Computed values

## orthorhombic bismuth selenide, CB electrons
r2SCAN + SOC results
remark: The undoped crystal's own electrons and holes change the coefficient by 10 μV/K or more up to 10¹⁹ per cm³ at 900 K, and the second set's often at heavier doping and lower temperature too. Those values hang on the gap, and on giving electrons and holes the same relaxation time. r2SCAN usually makes a gap too narrow. HSE06 gives these bands a gap of 0.99 eV
maximum power factor divided by relaxation time at 300 K: 6.8 ×10¹⁰ W/(m K² s)
maximum power factor divided by relaxation time at 600 K: 13 ×10¹⁰ W/(m K² s)
maximum power factor divided by relaxation time at 900 K: 19 ×10¹⁰ W/(m K² s)

## Mg3(AsO4)2 (magnesium arsenate) in P21/c, CB electrons
r2SCAN + SOC results
maximum power factor divided by relaxation time at 300 K: 2.8 ×10¹⁰ W/(m K² s)
maximum power factor divided by relaxation time at 600 K: 7.8 ×10¹⁰ W/(m K² s)
maximum power factor divided by relaxation time at 900 K: 14 ×10¹⁰ W/(m K² s)